Calculated properties

AgAu3Bi4O8 [R-3m] | r2SCAN+D3(BJ) | hole conductivity effective mass (directional harmonic mean): 1.048 m_e
Ga2MnSbO8 [Cmmm, no. 65], at 20 GPa | HSE | magnetization M: 0.17 Bohr magnetons per atom